According to r2SCAN+rVV10, the band of the bend of OH bonded to Si (the 3rd highest in wavenumber of 3 such; one mode per cell) at the reacting site after the step O-H* + SiMe2(NMe2)2 → O-SiMe2(NMe2)* + HNMe2 on alpha-cristobalite SiO2 (101) surface carrying 4.9 × 10¹⁴ single silanols/cm² (lateral cell size 1.6 nm²) (remark: such values missed their lab check in r2SCAN+rVV10; the product may have lower forms) has a harmonic frequency ω of 928 cm^-1 and a harmonic band position after H → D exchange of 673 cm^-1.
At the PBEsol level, the band of the Si-H stretch of SiH bonded to three Si (one mode per cell) at the reacting site before the step Si-H* + HfCl4 → Si-HfCl3* + HCl on H-terminated Si(111) (one H per surface Si atom) (lateral cell size 1.2 nm²) shows a harmonic frequency ω of 2086 cm^-1.